Computed values

Crystal & Theory & Remark & Reaction threshold energy from thermochemistry at 0 K [eV] \\
\hline
gas-phase Ge(SiH$_3$)$_2$⁺ production via e⁻ + Ge(SiH$_3$)$_3$ → Ge(SiH$_3$)$_2$⁺ + SiH$_3$ + 2e⁻ & r2SCAN-D4//ωB97X-D3(BJ) & not checked against measurements & 10.15 \\
free-electron attachment to gas-phase Ag(CO) producing the atomic silver anion and neutral CO & r2SCAN-D4//ωB97X-D3(BJ) & not checked against measurements & -1.03 \\
RuH$_2$Cl⁻ formation by electron attachment to gas-phase RuH$_2$Cl$_2$ with loss of a neutral chlorine atom & r2SCAN-D4//ωB97X-D3(BJ) & not checked against measurements & 1.78 \\
gas-phase dissociative electron attachment e⁻ + YH(OEt)2 → Y(OEt)2⁻ + H & r2SCAN-D4//ωB97X-D3(BJ) & not checked against measurements & 2.16 \\